1. Gd₄N₂S₃ (space group C2/m), ion: Cu, by: interstitial, directions: 1: a search for hops corrected in HSE06 (with a learned potential, which alone relaxed some or all structures) E_m (Cu_i, lowest-barrier path, HSE06) 1.092 eV
2. thallium antimony telluride (TlSbTe₂) (space group R3̄m): r²SCANh calculated E_gap 0.60 eV
3. Ag₃La₁₂KGe₄S₂₈(011̄1) surface (space group P3): r²SCAN (remark: perhaps lowered by a distortion) surface energy per unit area 0.63 J m⁻²
4. Pd4GeSb (space group Pnma): r²SCAN+rVV10 magnetic moment 0.00 μB per atom
5. TaGe (space group P213): PBEsol ρ 12.82 g cm⁻³, formation energy ΔE_cp relative to the most competing phases 12 meV per atom, electronic DOS g(E_F) 0.33 per eV per atom
6. yttrium titanium nitride Y₂TiN (space group Immm), (001)-oriented surface: r²SCAN+rVV10 work function φ 2.92 eV
7. ordered Ba₀.₅Sr₀.₅MoO₃ (space group Fm3̄m): r²SCAN volume 13.0 Å³ per atom
8. SrGe(PO4)2 (space group C2/c), Se on P's site: the study of a defect in HSE06 (with r²SCAN's lattice and size correction) donor ionisation energy E_C − E_D calculated with HSE06 3.07 eV, defect acceptor charge transition level (CTL) relative to E_V from the HSE06 hybrid functional 3.49 eV, HSE06 ionization energy of the deepest defect level, measured from the nearer band edge 3.07 eV
9. lithium lanthanum germanide Li₂LaGe₂ (space group I4/mmm), (112)-oriented surface: r²SCAN (remark: on (112), with the saddle 0.19 eV below the gas) energy barrier for dissociating gaseous NH₃ on the surface (r²SCAN) 0.00 eV
10. monocalcium aluminate (CaAl₂O₄) (space group Cmcm), (110)-oriented surface: r²SCAN surface energy per unit area 0.95 J m⁻²
11. Pd2Sb3Se (space group P-3m1): r²SCAN+rVV10 bulk elastic modulus 68 GPa
12. barium vanadium nitride BaVN₂ (space group Cmce): r²SCAN+rVV10 bulk elastic modulus 99 GPa